{"compound": "rhombohedral TiMo2C3", "space_group": "#166", "method": "r2SCAN meta-GGA", "volume [Å³/atom]": 10.1}
{"compound": "cubic MgHf3CN3", "space_group": "#221", "method": "r2SCAN meta-GGA", "volume [Å³/atom]": 11.5}
{"compound": "tetragonal Sc3Rh4Al", "space_group": "#123", "method": "DFT (PBEsol)", "volume [Å³/atom]": 15.3}
{"compound": "Ba12Hf6Zr5TiO36", "space_group": "P-3m1", "method": "r2SCAN meta-GGA", "volume [Å³/atom]": 14.5}